Computed values

formula	system	functional	remark	lower limit of the common logarithm of the W(110)-to-Si3N4 uptake-rate ratio at 150 °C	lower limit of the common logarithm of the W(110)-to-Si3N4 uptake-rate ratio at 250 °C	maximum log10 ratio of uptake rates, W(110) over Si3N4, at 150 °C (upper bound)	maximum log10 ratio of uptake rates, W(110) over Si3N4, at 250 °C (upper bound)
bare W(110) vs. amorphous Si3N4 (4.3 nm⁻² NH2, 4.3 nm⁻² NH)	initial uptake of tetrakis(dimethylamido)hafnium after the inhibitor methanesulfonic acid (100 Pa; a layer with a one-molecule gap in each cell wherever it stays), p_precursor = 10 Pa	transition-state theory on r2SCAN+rVV10 (no better than guessing on published processes)	this method missed its lab check on sticking probabilities; first steps on ideal surfaces, not a film's selectivity; one patch of a glass that a learned potential made; the limits are for a further step that takes 1 s or no time; the slab has a lower form; this approach missed its lab check on selectivity; uptake on Si3N4 is rough; uptake on W(110) is rough	-14.1	-13.7	-4.3	-3.3